Calculated properties

formula	space group	functional	remark	net magnetization [μB per atom]	experimental value
AgI3	Immm, No. 71	r2SCAN+rVV10	-	0.00	-
ZnMgO2	R-3m, No. 166	HSE06	-	0.00	-
AuCaAsO4	Cmcm, No. 63	r2SCAN	-	0.00	-
Sc2NbCrC3	Cmcm	r2SCAN+rVV10	-	0.00	-
iodargyrite (AgI)	-	r2SCAN+rVV10	-	0.00	-
Na3ScB2O6	P2_1/c, No. 14	r2SCAN	-	0.00	-
Mg2PbBi2	P-3m1	r2SCAN+rVV10	-	0.00	-
RhTi4N2	I4/mmm, No. 139	r2SCAN	-	0.00	-
TlIClF	P21/m	rev-vdW-DF2	-	0.00	-
CdMgS2	R-3m, No. 166	HSE06	-	0.00	-
CsRb2PtGe4	Pmmn	r2SCAN+rVV10	-	0.00	-
Zr2HIBr5	Amm2, No. 38	optB86b-vdW	-	0.00	-
CuBaSi	P-6m2, No. 187	PBEsol	-	0.00	-
Pt2Y3SrAs4	R3m, No. 160	r2SCAN	-	0.00	-
La4Pb3	I-43d	r2SCAN	-	0.00	-
ZnScLiP2	P3m1, No. 156	r2SCAN	-	0.00	-
CoPS	P2/m, No. 10	r2SCAN	the magnetic order is undecided	0.03	-
InLiI	P-1, No. 2	r2SCAN+rVV10	-	0.00	-
CuTb2KS4	Cmcm, No. 63	r2SCAN	4f moments left out	0.00	-
NaCdP	Pnma	HSE06+D3	-	0.00	-
MnP	P6_3/mmc, No. 194	r2SCAN	-	0.00	MnP (Pnma): saturation moment per atom 0.6 μB (low-temperature saturation value)
Ag3Ba2Ge5	P-4m2, No. 115	r2SCAN	-	0.00	-
Th2AlBi	Fm-3m	r2SCAN	-	0.00	-
ZnNa2GeSe4	Pc, No. 7	r2SCAN+rVV10	-	0.00	-
RuZr2	I4/mmm, No. 139	r2SCAN	-	0.00	-
monoclinic NaSbS2	C2/c, No. 15	HSE06	-	0.00	-
SbB5O8F2	Cmc21	r2SCAN	-	0.00	-
γ-LaB3O6	-	HSE06	-	0.00	-
PdMgLiGe	F-43m, No. 216	r2SCAN	-	0.00	-
Cu3K3N2	R-3m, No. 166	r2SCAN+rVV10	-	0.00	-
Sn2CuCoHf2	I-42d, No. 122	r2SCAN	-	0.00	-
CuRb3Se2	R-3c, No. 167	r2SCAN+rVV10	-	0.00	-